r²SCAN predicts that HfPd3Al2 (P-3m1) has a permittivity at 633 nm (ε1) of -2.6 and a permittivity at 633 nm (ε2) of 13. r²SCAN gives NiRuIr (Ama2) a permittivity at 633 nm (ε1) of -17 and a permittivity at 633 nm (ε2) of 43. r²SCAN gives orthorhombic Sc3Ru (Immm, #71) a permittivity at 633 nm (ε1) of 4.9 and a permittivity at 633 nm (ε2) of 16. r²SCAN gives tetragonal Ti4WCo3 (P4/mmm, #123) a permittivity at 633 nm (ε1) of 7.3 and a permittivity at 633 nm (ε2) of 21.